Computed values

## disordered RuO$_2$ layer on Ru(0001), with 3.8 OH per nm² (a model of ruthenium's native oxide), reaction Hf(NMe2)4 → C8H23HfN4* + H* (by C-H scission; Hf(NMe2)4 = tetrakis(dimethylamido)hafnium), 1.57 nm² supercell, gas pressure 10 Pa
transition-state theory on r2SCAN+rVV10 results
remark: this method missed its lab check on sticking probabilities; a structure isn't fully relaxed; includes a change of the surface's moments; includes a rearrangement of the surface; one patch of a glass that a learned potential made; other bonds change too; the product can fall back, so it assumes a further step that takes 1 s; with estimated vibrations
log10 of net reaction events per site per second at 150 °C, disregarding competing reactions: -2.6
log10 of net reaction events per site per second at 250 °C, disregarding competing reactions: -2.0
log10 of net reaction events per site per second at 350 °C, disregarding competing reactions: -1.6
log10 of net reaction events per site per second at 450 °C, disregarding competing reactions: -1.4

## amorphous Si3N4 with 4.3 NH2 and 4.3 NH per nm², tetrakis(dimethylamido)hafnium adsorbed on a full inhibitor layer of CF3COOH (bound by CF3COOH + NH2* → C2O2F3* + NH3; 3.4 per nm²), 1.16 nm² cell, gas at 10 Pa
transition-state theory on ωB97M-V//r2SCAN+rVV10 results
remark: not checked against measurements; one patch of a glass that a learned potential made; the slab has a lower form; with estimated vibrations
log10 of the fractional coverage of physisorbed or chemisorbed intact molecules in equilibrium with the gas at 250 °C, not counting reactions: -7.5

## gaseous MnBr
PBE0-D3(BJ) results
energy of the broken-symmetry quintet relative to the septet: 63.5 kJ/mol

## surface reaction Ir(CH$_2$CHCH$_2$)(CO)$_3$(ads) + O(ads) → Ir(CH$_2$CCH$_2$)(CO)$_3$(ads) + OH(ads) on Ir(111)
rev-vdW-DF2 results
remark: the barrier may be far too high, as the path may not begin at the reactant's lowest pose
C–H distance in the transition state, breaking bond: 1.34 angstrom
transition-state H–O distance for the bond being formed: 1.31 angstrom
imaginary frequency of the transition state (magnitude, rigid slab): 1428 cm^-1
net Bader charge of the adsorbate at the transition state: -0.92 e
zero-point vibrational energy correction to the forward reaction barrier: -0.18 eV